uncovered, distorted (100) face of TaN in its cubic phase, surface Ta atom (bonded to H and 5 N; 0.6 Å below the adsorbate-free surface's top heavy atom) beside intact adsorbed SiH(NMe2)3, at a coverage of 0.65/nm² | RPBE ΔSCF on r2SCAN+rVV10 geometries (remark: its lab check passed, but had no case like this; the thin slab distorts; the surface is metastable, as it has a lower form; the slab is probably too thin, so it may be 0.4 eV off) | core-level Ta 4f7/2 binding-energy shift (relative to the substrate's own line): -0.21 eV